DFT results

| Crystal | System | Method | Remark | Nuclear quadrupole coupling constant C_Q of ⁷¹Ga [MHz] | Quadrupolar asymmetry parameter η_Q |
|---|---|---|---|---|---|
| a-InGaZnO4 (low density, 4.75 g/cc) | Ga atom (bonded to 4 O; 3.15 Å from the defect) at interstitial H (charge +1; as a hydroxyl; nearest metals Ga at 2.4 Å, Zn at 2.6 Å, Ga at 3.2 Å, In at 3.2 Å and Ga at 3.4 Å) | DFT-r2SCAN | such values missed their lab check; a learned potential made the glass; includes a lasting rearrangement of the glass | -8.2 | 0.74 |